Simulation summary

TM gives V6WGe (Pm-3) a density of states within about 0.4 eV of the Fermi energy of 0.921 states/eV per atom.

HSE06 predicts that a gold substitutional on mercury in Ba2Hg (I4/mmm) (1/9 substitution) has a density of states within about 0.4 eV of the Fermi energy of 0.824 states/eV per atom.

GAM gives a neutral palladium-on-strontium antisite (16-fold site) in Sr3Pd8Au (C2/m) (supercell of 36 atoms) a density of states within about 0.4 eV of the Fermi energy of 0.755 states/eV per atom.

rVV10 predicts that Pb substituting for In in Ni3In (P63/mmc) (1 in 6) has a density of states within about 0.4 eV of the Fermi energy of 1.177 states/eV per atom, a spin polarisation in the vicinity of the Fermi level of -11.67 % and a maximum site-projected spin moment of 0.125 Bohr magnetons.

PBEsol gives Pt2BiSbAs2 (P21) a density of states within about 0.4 eV of the Fermi energy of 0.194 states/eV per atom and a formation energy referenced to the P213 phases of PtSbAs and PtBiAs of 7.383 meV/atom.

r2SCAN predicts that a neutral missing zinc atom (next to 1 Y, 6 Zn and 7 Zr) in YZr5Zn6 (Immm) (supercell of 24 atoms) has a density of states within about 0.4 eV of the Fermi energy of 0.749 states/eV per atom.

HSEsol gives a neutral missing copper atom (next to 12 Cu) in AgCu9 (P4/m) (supercell of 30 atoms) a density of states within about 0.4 eV of the Fermi energy of 0.229 states/eV per atom.

HISS predicts that Sc2SbTe (R-3m) has a density of states within about 0.4 eV of the Fermi energy of 0.410 states/eV per atom.

r2SCAN predicts that NbNi3 (R-3m) has a density of states within about 0.4 eV of the Fermi energy of 0.766 states/eV per atom.

r2SCAN predicts that HfMo3Se2Te6 (P3m1) has a density of states within about 0.4 eV of the Fermi energy of 0.215 states/eV per atom.

HSE06 gives AgGa2Al5 (C2/m) a density of states within about 0.4 eV of the Fermi energy of 0.298 states/eV per atom.

r2SCAN predicts that a neutral C interstitial in ScTi2InC (P4/mmm) (30-atom cell) has a density of states within about 0.4 eV of the Fermi energy of 0.574 states/eV per atom.

PBEsol gives a neutral copper-on-zinc antisite in Mg3Cu2Zn2P4 (P-3m1) (supercell of 33 atoms) a density of states within about 0.4 eV of the Fermi energy of 0.113 states/eV per atom.

r2SCAN gives TiNi2Al5 (I4/mmm) a density of states within about 0.4 eV of the Fermi energy of 0.318 states/eV per atom.

HSE12s gives MgLaCuGa2 (I-4m2) a density of states within about 0.4 eV of the Fermi energy of 0.410 states/eV per atom.

HSE06 predicts that SrPt2Si (P6222) has a density of states within about 0.4 eV of the Fermi energy of 0.301 states/eV per atom.